First-principles data

| formula | space group | case | method | remark | result |
|---|---|---|---|---|---|
| O at an interstitial site in amorphous In-Ga-Zn oxide (In:Ga:Zn = 3:2:1 at. ratio) | - | at a site where it rests at charge 0 as a peroxide ion, with O bonded to Zn at 2.10 Å, In at 2.13 Å, In at 2.37 Å, and O bonded to Ga at 2.08 Å, In at 2.27 Å, In at 2.58 Å | DFT-r2SCAN | a learned potential made the glass; not checked against measurements, and a related check on crystals missed; the RPA puts such levels lower in energy; one site in one model | (0/-2) level's depth below the conduction band minimum 0.55 eV |
| low-density amorphous InGaZnO$_4$ (4.75 g/cm³) | - | Ga atom (neighbours O at 1.87, 1.90 and 1.92 Å; nearest metal Ga at 2.81 Å; 1.77 Å from the defect) with the most spin in its sphere at an O vacancy (charge +1; the missing O was bonded to 1 Ga and 2 Zn; nearest metals Ga at 1.8 Å, Zn at 2.6 Å, Zn at 2.8 Å, In at 3.0 Å and Ga at 3.7 Å) | HSE06 on r2SCAN geometries | a learned potential made the glass; this form is never the stable one in HSE06 | integrated s spin density within the atom's PAW sphere 0.157 electrons; p-orbital spin population in the atom's PAW sphere 0.117 electrons; atomic d spin population ρ$_d$ within the PAW radius 0.008 electrons |
| α-AlF$_3$(01-12) at its fivefold-coordinated site | - | ligand transfer F* + SnCl4 → Cl* + SnFCl3, which hands Cl to a top Al atom (originally bonded to 5 F), 1.92 nm² surface cell | r2SCAN+rVV10 | - | ZPVE correction to the adsorption energy before reaction 0.04 eV |
| RhAl (rhodium aluminide) | #221 | free-standing [111] NW (diameter 0.44 nm), 6 atoms/cell, cell formula Al$_3$Rh$_3$ | PBEsol on rescaled r2SCAN geometries | not checked against measurements | E − E$_{bulk}$ per atom at 0 K 1.941 eV/atom; (E − E$_{bulk}$)/A at 0 K (A the nominal surface area) 2.61 J m-2 |
| wurtzite gallium(III) nitride | #186 | vacancy-arsenic pair (V$_\text{N}$–As$_\text{N}$), charge 0, spin 1/2, about Cs symmetry, nucleus: Ga with 4 N at 1.94 to 1.96 Å, 5.56 Å from the atom with the most spin, mean of 2 alike | r2SCAN on HSE06 geometries | - | ⁶⁹Ga quadrupolar coupling constant C$_Q$ 6.08 MHz; integrated spin magnetization in the atom's Voronoi volume 0.005 electrons |
| one Ag atom on free-standing monolayer 1H-MoS2 with two S vacancies, one in each face and as close as they can be, at 4% biaxial tension | - | where it lands | r2SCAN+rVV10 | this method missed its lab check | vertical distance from the sheet midplane 2.09 Å |
| O diffusion along the Σ9 (221)[1-10] STGB in fcc Rh | - | - | DFT-PBEsol | the same calculation in r2SCAN missed its lab check | segregation energy relative to the most stable site in bulk Rh (negative = favourable) -1.23 eV |
| perovskite BaTiO3 with 2 interstitial H and 1 Ba vacancy in 8 formula units | - | lowest arrangement found, stress-free, space group P1, pseudocubic axes a ≤ b ≤ c, single domain at 0 K and fixed strain | r2SCAN+rVV10 with PBEsol's Born charges and ε∞ | this method missed its lab check; the cell is polar, so this may be a frozen ferroelectric's response | orientationally averaged static dielectric constant 54.5; static dielectric constant along a 106; static relative permittivity along the b axis 29.6; static permittivity ε$_c$ 27.4 |